First-principles data

| Crystal | Symmetry | System | Theory | Remark | Result |
|---|---|---|---|---|---|
| clean TiN(100) | - | intact adsorbed BCl3, θ = 0.86 nm⁻² | r²SCAN on r²SCAN+rVV10 geometries | - | work function of the adsorbate-covered surface 3.58 eV |
| non-crystalline AlF3 | - | ligand transfer F* + Hhfac → hfac* + HF, which hands hfac to a top Al atom (originally bonded to 5 F), lateral cell area of 1.39 nm² | RPBE//r²SCAN+rVV10 | r2SCAN+rVV10 missed its lab check on barriers; a higher saddle may lie on the way; a lower path may exist; one site of one small amorphous model; the barrier may be largely the molecule's release from another site | activation barrier relative to the adsorbed state 1.64 eV; transition state energy with respect to the separated reactants 1.27 eV; reverse barrier height referenced to the adsorbed products 0.15 eV |
| free pair of neutral carbon and iodine atoms | - | lowest-energy spin-unrestricted solution found | scalar-relativistic r²SCAN | - | ⟨S**2⟩ at r = 0.5 Å 3.75; ⟨S**2⟩ at r = 0.6 Å 3.75; ⟨S**2⟩ at r = 0.7 Å 0.76; ⟨S**2⟩ at r = 0.8 Å 3.76; ⟨S**2⟩ at r = 0.9 Å 3.76; ⟨S**2⟩ at r = 1 Å 3.76 |
| diamond cubic Si | Fd-3m | B on Si's site next to interstitial Fe, charge 0, C3v symmetry, local vibrational mode: the highest of 2 found about its light atoms | HSE06 at r²SCAN's lattice | further local modes may be missing | harmonic vibrational frequency (64-site supercell, single k-point) 668 cm^-1 |
| uncovered (110) face of molybdenum | - | B atom (in B2H5; bonded to 3 H and B, and to 3 Mo of the surface) of reacted B2H6 (split into B2H5 (on Mo) and H (on Mo)), θ = 0.89 nm⁻² | PBEsol ΔSCF on r²SCAN+rVV10 geometries | not checked against measurements; other products may be lower | ΔBE(B 1s) vs. B bonded to 4 H and B in B2H6(g) after adding Φ of the adsorbate-free surface -2.91 eV |
| gaseous Si(O)HMe | - | name: hydrido(methyl)oxosilicon | PBE0-D3(BJ)//ωB97X-D3(BJ) | not checked against measurements; the ion is at best metastable | ionization energy (adiabatic) 9.77 eV |
| tungstenite (WS2) | P6_3/mmc, hexagonal | Cu on the W site | r²SCAN+rVV10 with HSE06 band edges | a lower state may be missing; such peaks were too low in GaN; this method missed its lab check on levels | photoluminescence peak energy for radiative recombination of a valence-band hole with the defect in charge state -2 1.14 eV |
| amorphous indium gallium zinc oxide with an atomic ratio of In:Ga:Zn = 3:1:2 | - | O atom (neighbours Ga at 1.89 Å (which has 4 O), Ga at 1.90 Å (3 O), Zn at 2.05 Å (4 O), Zn at 2.37 Å (4 O); 2.36 Å from the defect) at an O vacancy (charge 0; the missing O was bonded to 1 In, 1 Ga and 2 Zn; nearest metals Ga at 1.7 Å, In at 1.9 Å, Zn at 2.4 Å, Zn at 2.9 Å and Zn at 2.9 Å), spectrum broadened by 1 eV, photon energies calibrated using the experimental ZnO peak | r²SCAN with a full core hole | such values missed their lab check; a learned potential made the glass; includes a lasting rearrangement of the glass | O K-edge absorption onset at a cross section of 0.25 Mb 532.60 eV; O K-edge XAS centroid (528–548 eV) 538.52 eV; position of the 1st of 3 absorption peaks at the O K edge 534.7 eV; energy of the 2nd of 3 maxima in the oxygen K-edge X-ray absorption spectrum 537.2 eV; energy of the 3rd of 3 absorption maxima at the oxygen K edge 546.6 eV |
| 4H-SiC | - | Si self-interstitial, 4H polytype, charge 0, Cs symmetry, local vibrational mode: the 2nd highest of 4 found about its light atoms, mainly a stretch of Si-Si, in a phonon gap | RPBE at r²SCAN's lattice | its lab check passed, but had no case like this; further local modes may be missing | ω_harm 703 cm^-1 |
| self-supporting (011)-cut sheet of orthorhombic HfO2 (polar space group Pmn2_1, No. 31) made up of 5 layers of cations | - | indexed on a 3.4 × 5.1 × 3.8 Å cell, 1×2 cell, with 1 × (O²⁻ added on the positive face and O²⁻ taken off on the negative face) per 87 Å² cell | r²SCAN+rVV10 | not checked against measurements; includes the effect of the field from its faces' net charge; it may have no barrier to the lower form; rough, as the bare film leaves this phase; only metastable | (E − E_bare)/N for N charge pairs placed on the film's surfaces 3.893 eV |
| intact N2 molecule in the interstitial space of amorphous In–Ga–Zn oxide (In/Ga/Zn = 2/3/1) | - | molecular N2, no metal in the first coordination shell of either N, defect in the 0 state | DFT-r2SCAN | a learned potential made the glass | N–N bond distance 1.095 angstrom; harmonic wavenumber of the highest localised defect vibration (host immobilised) 2371 cm^-1; average partial charge of that nitrogen from Bader analysis -0.06 e |
| proton attached to O at the 180° (21-30) domain boundary in wurtzite-type ZnO | - | IDB* domain wall, kink-to-kink distance 2½ cells, step carried by the kinks already present, charge state q = +1, planar defect density of 1 per 89 Å² of wall | LDA on r²SCAN+rVV10 geometries | not checked against measurements | E_b of the pristine domain wall (same wall area) 0.524 eV |
| amorphous indium gallium zinc oxide with an atomic ratio of In:Ga:Zn = 5:1:3 | - | Zn atom (neighbours O at 1.93, 1.94 and 2.04 Å; H at 1.64 Å; nearest metal In at 2.75 Å; 1.64 Å from the defect) at an O vacancy holding one H (charge -1; as H on metal; the missing O was bonded to 3 In and 1 Zn; nearest metals In at 1.9 Å, Zn at 2.3 Å, In at 2.3 Å, In at 2.5 Å and In at 3.7 Å) | r²SCAN ΔSCF | not checked against measurements; a learned potential made the glass; it may ionize in a larger cell; metals trap two of the electrons, and in HSE06 such forms are almost never as stable as charge +1; without the cell's charged background, about 0.2 eV higher per unit of positive charge | Zn 2p BE shift vs. mean Zn BE of the defect-free film -0.58 eV |
| amorphous indium gallium zinc oxide with an atomic ratio of In:Ga:Zn = 4:2:3 | - | O atom (bonded to 2 In and 1 Ga; 2.83 Å from the defect) at interstitial H (charge -1; as H on metal; nearest metals In at 1.8 Å, In at 2.0 Å, Ga at 2.1 Å, In at 2.6 Å and In at 3.5 Å) | LAK on r²SCAN geometries | such values missed their lab check; a learned potential made the glass; usually not the lowest form at this charge | ¹⁷O QCC (C_Q) 3.85 MHz |
| uncovered (111) face of iridium | - | N atom (bonded to N and O) of intact adsorbed N2O, θ = 0.98 nm⁻² | r²SCAN ΔSCF on r²SCAN+rVV10 geometries | at best metastable, as a reacted form is lower | E_B(N 1s) (E_F = 0, calibrated to one experimental line) 399.28 eV |
| AlMe2Cl adsorbed on bare tetragonal SrTiO3(001), TiO2-ended | - | coverage 0.83 per nm², reacted: split into AlCH3 (on O and Sr), CH3 (on Ti) and Cl (on Ti), 1 Al-C and 1 Al-Cl bonds opened | ωB97M-V//r²SCAN+rVV10 | not checked against measurements; the real surface's reconstruction is left out; counts from the monomer, though the vapour can be largely dimers; other products may be lower | reactive adsorption energy from the gas (negative if exothermic) -3.65 eV |